GGA-PBE gives rhombohedral Zr4Ti2Zn9Al3 (R-3m, no. 166) a heat of formation of -0.33 eV per atom.
r²SCAN gives Ni6SbTe2 (I4mm) a heat of formation of -0.13 eV per atom.
r2SCANh gives trigonal CaCu2Se2 (P-3m1, no. 164) a heat of formation of -1.05 eV per atom.
r²SCAN predicts that rhombohedral CrWO3F3 (R3, no. 146) has a heat of formation of -2.71 eV per atom.
r2SCAN+rVV10 gives monoclinic PdCl2 (C2/m, no. 12) a heat of formation of -0.67 eV per atom. As measured, PdCl2 (phase not stated) has a formation enthalpy of -199 kJ/mol (298 K).
GGA-PBE gives orthorhombic GdHO (Pnma, no. 62) a heat of formation of -2.21 eV per atom.
GGA-PBE predicts that orthorhombic SiO2 (Ama2, no. 40) has a heat of formation of -2.78 eV per atom. Measurements on SiO2 (α-quartz) find a formation enthalpy of -910.7 kJ/mol (298 K, assessed for consistency with phase equilibria).
r²SCAN predicts that rhombohedral Y13Rh4Bi9Te4 (R3, no. 146) has a heat of formation of -1.15 eV per atom.
r2SCAN+rVV10 predicts that NaPt2BeAs (I4/mmm) has a heat of formation of -0.58 eV per atom.
r²SCAN predicts that rhombohedral MgGa2O4 (R3m, no. 160) has a heat of formation of -2.36 eV per atom.
r2SCAN+rVV10 gives tetragonal FeOCl·4H2O (P4/m, no. 83) a heat of formation of -1.08 eV per atom.
r²SCAN predicts that orthorhombic LiPbF3 (Cmcm, no. 63) has a heat of formation of -2.73 eV per atom.